Computed values

Ba2Mg12Al5 (space group R-3m)
functional: r²SCAN
interband part of Im ε(ω) at a photon energy of 0.5 eV: 98
interband part of Im ε(ω) at a photon energy of 0.75 eV: 89
interband part of Im ε(ω) at a photon energy of 1 eV: 75
interband part of Im ε(ω) at a photon energy of 1.25 eV: 52
interband part of Im ε(ω) at a photon energy of 1.5 eV: 40
interband part of Im ε(ω) at a photon energy of 2 eV: 25

K3EuSi3O8(OH)2 (space group Pnma)
functional: HSE06
theoretical bandgap: 4.09 eV

CsAg2F7 (space group C2/c)
functional: r²SCAN
ΔH_f: -1.63 eV atom⁻¹

Sc6CP2Se3 (space group C2/m)
functional: r²SCAN
energy width ΔE of the hyperbolic window: 0.12 eV
average interband contribution to Im(ε) in the 800–2500 nm range: 3.5

C28H26Si2 (space group P-1)
functional: r2SCAN+rVV10
rigidity modulus: 3.9 GPa
Young's modulus E: 10.2 GPa
transverse contraction ratio: 0.32
mass per unit volume: 1.20 g/cm³
inverse volume compressibility: 8.5 GPa
elastic anisotropy (universal index): 6.3

Ca2Pd4AgAs3 (space group P-4m2)
functional: r²SCAN
ρλ figure of merit along the worst transport axis: 16.9 ×10⁻¹⁶ Ω m²

Sc3Hf2Zr (space group P2_1/m)
functional: r²SCAN
closest Hf–Hf contact distance: 3.13 Å
closest Hf–Zr contact distance: 3.14 Å
closest Sc–Hf contact distance: 3.14 Å
closest Sc–Zr contact distance: 3.15 Å

MnGa (space group I4_1/amd)
functional: r²SCAN
bulk modulus B: 110 GPa

Tl3NbS4 (space group I-43m)
functional: r2SCAN+rVV10
mean atoms-in-molecules (AIM) basin volume for Tl: 29.2 Å3
mean atoms-in-molecules (AIM) basin volume for Nb: 14.2 Å3
mean atoms-in-molecules (AIM) basin volume for S: 30.2 Å3

Zr5C4O (space group Immm)
functional: r²SCAN
mean atoms-in-molecules (AIM) basin volume for Zr: 11.7 Å3
mean atoms-in-molecules (AIM) basin volume for C: 14.6 Å3
mean atoms-in-molecules (AIM) basin volume for O: 12.3 Å3

AgMnPtO6 (space group C2/c)
functional: r²SCAN
ρλ figure of merit along the worst transport axis: 45.7 ×10⁻¹⁶ Ω m²

LiMn2SnO6 (space group P1)
functional: r2SCAN+U
mean atoms-in-molecules (AIM) basin volume for Li: 3.1 Å3
mean atoms-in-molecules (AIM) basin volume for Mn: 7.4 Å3
mean atoms-in-molecules (AIM) basin volume for Sn: 10.1 Å3
mean atoms-in-molecules (AIM) basin volume for O: 12.5 Å3

ZnCo(HPO3)2·5H2O (space group P-1)
functional: HSE06
theoretical bandgap: 5.05 eV

FePd2O6 (space group P-31m)
functional: r2SCAN+rVV10
electron mass m* in the basal (ab) plane: 1.4 m₀
electron mass parallel to the c-axis: 1.5 m₀

C12H8Br2S (space group Pc)
functional: r2SCAN+rVV10
conduction-band effective mass: 6.30 m₀

Hf3Ir5 (space group Cmmm)
functional: r²SCAN
average net Bader charge per Hf atom: 1.83 e
average net Bader charge per Ir atom: -1.10 e